[transition-state theory on rev-vdW-DF2//r2SCAN+rVV10] bare W(110) surface, MoCl5 adsorbed on a full inhibitor layer of benzenethiol (bound by PhSH → C6H5* + S* + ½ H2; 2.0 per nm²), 1.48 nm² surface unit cell (remark: not checked against measurements; the inhibitors move aside, over an unknown barrier; with estimated vibrations): Arrhenius activation energy of molecular desorption at 400 °C = 1.75 eV, lg(k_des/s⁻¹), molecular desorption, T = 250 °C = 1.8, lg(k_des/s⁻¹), molecular desorption, T = 400 °C = 5.6, lg(k_des/s⁻¹), molecular desorption, T = 550 °C = 7.9
[transition-state theory on HSE06-D3(BJ)//r2SCAN+rVV10] amorphous Si₃N₄ surface with 4.3 NH₂ nm⁻² and 4.3 NH nm⁻², bis(acetylacetonato)dioxomolybdenum adsorbed on a full inhibitor layer of acetic acid (bound by AcOH + NH2* → C2H3O2* + NH3; 4.3 per nm²), less one molecule per cell,, 1.16 nm² surface unit cell (remark: not checked against measurements; crowded by its periodic images; one patch of a glass that a learned potential made; the slab has a lower form; with estimated vibrations): Arrhenius activation energy of molecular desorption at 250 °C = 1.03 eV, lg(k_des/s⁻¹), molecular desorption, T = 150 °C = 6.3, lg(k_des/s⁻¹), molecular desorption, T = 250 °C = 8.7, lg(k_des/s⁻¹), molecular desorption, T = 350 °C = 10.2
[transition-state theory on optB88-vdW//r2SCAN+rVV10] SiOCH model surface of methylated a-SiO₂ (2.8 Si-CH₃/nm², 1.4 OH/nm²), HCOOH adsorbed, 1.45 nm² surface unit cell (remark: not checked against measurements; one patch of a glass that a learned potential made; the slab may have a lower form): Arrhenius activation energy of molecular desorption at 250 °C = 0.75 eV, lg(k_des/s⁻¹), molecular desorption, T = 150 °C = 7.7, lg(k_des/s⁻¹), molecular desorption, T = 250 °C = 9.4, lg(k_des/s⁻¹), molecular desorption, T = 350 °C = 10.6, lg(k_des/s⁻¹), molecular desorption, T = 450 °C = 11.4
[transition-state theory on rev-vdW-DF2//r2SCAN+rVV10] bare Ru(0001) surface, RuO4 adsorbed on a full inhibitor layer of aniline (bound by aniline → C6H6N* + ½ H2; 1.9 per nm²), less one molecule per cell,, 1.57 nm² surface unit cell (remark: not checked against measurements; with estimated vibrations): Arrhenius activation energy of molecular desorption at 250 °C = 4.10 eV, lg(k_des/s⁻¹), molecular desorption, T = 150 °C = -31.1, lg(k_des/s⁻¹), molecular desorption, T = 250 °C = -21.7, lg(k_des/s⁻¹), molecular desorption, T = 350 °C = -15.4
[transition-state theory on optB88-vdW//r2SCAN+rVV10] bare Mo(110) surface, MoOF4 adsorbed on a full inhibitor layer of (dimethylamino)trimethylsilane (bound by SiMe3(NMe2) → SiC5H14N* + ½ H2; 2.0 per nm²), less one molecule per cell,, 1.54 nm² surface unit cell (remark: not checked against measurements; with estimated vibrations): Arrhenius activation energy of molecular desorption at 400 °C = 3.84 eV, lg(k_des/s⁻¹), molecular desorption, T = 250 °C = -19.8, lg(k_des/s⁻¹), molecular desorption, T = 400 °C = -11.5, lg(k_des/s⁻¹), molecular desorption, T = 550 °C = -6.3
[transition-state theory on HSE06-D3(BJ)//r2SCAN+rVV10] germanium (100) surface, 2×1 dimer reconstruction, with one hydrogen atom on each dimer atom, SnCl4 adsorbed, 1.28 nm² surface unit cell (remark: not checked against measurements): Arrhenius activation energy of molecular desorption at 250 °C = 0.53 eV, lg(k_des/s⁻¹), molecular desorption, T = 150 °C = 9.7, lg(k_des/s⁻¹), molecular desorption, T = 250 °C = 10.9, lg(k_des/s⁻¹), molecular desorption, T = 350 °C = 11.7, lg(k_des/s⁻¹), molecular desorption, T = 450 °C = 12.3
[transition-state theory on optB88-vdW//r2SCAN+rVV10] bare Cu(111) surface, isopropoxodimethylaluminium adsorbed on a full inhibitor layer of butanethiol (bound by BuSH → C4H9S* + ½ H2; 6.1 per nm²), less one molecule per cell,, 1.48 nm² surface unit cell (remark: not checked against measurements; the inhibitors move aside, over an unknown barrier; with estimated vibrations): Arrhenius activation energy of molecular desorption at 250 °C = 0.94 eV, lg(k_des/s⁻¹), molecular desorption, T = 150 °C = 7.6, lg(k_des/s⁻¹), molecular desorption, T = 250 °C = 9.7, lg(k_des/s⁻¹), molecular desorption, T = 350 °C = 11.2
[transition-state theory on rev-vdW-DF2//r2SCAN+rVV10] Cu₂O(100) with a bridging OH density of 5.6 nm⁻², as a model of the native oxide on Cu, trimethoxy(propyl)silane adsorbed, 1.43 nm² surface unit cell (remark: not checked against measurements): Arrhenius activation energy of molecular desorption at 250 °C = 0.82 eV, lg(k_des/s⁻¹), molecular desorption, T = 150 °C = 9.6, lg(k_des/s⁻¹), molecular desorption, T = 250 °C = 11.5, lg(k_des/s⁻¹), molecular desorption, T = 350 °C = 12.8